Calculated properties

Within r2SCAN+U, Co3TiP4O16 (Pm) is found to have a maximum sphere-projected spin moment of 3.03 μ_B.